First-principles data

1. orthorhombic CdPbRb2 (Cmcm), using the Cs2CdPb cell parameters: DFT (PBEsol) arithmetic mean of the Voigt and Reuss shear moduli 4.56 GPa, Young's modulus (Voigt–Reuss–Hill average) 11.41 GPa, isotropic Poisson ratio (VRH) 0.252, longitudinal acoustic velocity (polycrystalline average) 1.750 km/s, transverse elastic wave velocity in the polycrystal 1.008 km/s, Debye characteristic temperature from elastic data 93.40 K